{"compound": "RuIr2", "space_group": "P-3m1", "system": "(0001) surface, 6.7 Å film", "method": "PW91", "near-Fermi-level density of states (DOS, window half-width ≈ 0.2 eV) [states/eV per atom]": 1.310}
{"compound": "L12 LaPb3", "space_group": "Pm-3m", "method": "rev-vdW-DF2", "bulk modulus K [GPa]": 47}
{"compound": "TiNbSi4", "space_group": "Amm2", "system": "neutral Ti vacancy, 30-atom cell", "method": "PBEsol", "mean radial shift ⟨Δr⟩ of the defect's first neighbours (negative if inward) [Å]": -0.105, "maximum displacement of a host atom from its unrelaxed position [Å]": 0.178}
{"compound": "Ti2SiGe", "space_group": "C2/m", "method": "PBE", "near-Fermi-level density of states (DOS, window half-width ≈ 0.2 eV) [states/eV per atom]": 0.506, "average Fermi velocity [10⁵ m/s]": 3.548}
{"compound": "MgScGaO4", "space_group": "R3m", "system": "neutral Sc-on-Mg antisite, 28-atom cell, from the pure elements", "method": "r2SCAN", "E_f [eV]": -0.02}
{"compound": "tetragonal ordered GaSb0.5P0.5", "space_group": "P-4m2, #115", "method": "PBEsol+D3", "V/N [Å^3/atom]": 24.1}
{"compound": "orthorhombic Ca2Ag7 (001)", "space_group": "Cmcm, #63", "system": "film thickness 7.1 Å", "method": "PET-OMat-S (machine-learned potential)", "E_surf [J m-2]": 0.71}
{"compound": "PdZnAl6", "space_group": "Pmmm", "system": "Au substituting for Pd, 25% Au", "method": "r2SCAN", "near-Fermi-level density of states (DOS, window half-width ≈ 0.4 eV) [states/eV per atom]": 0.320}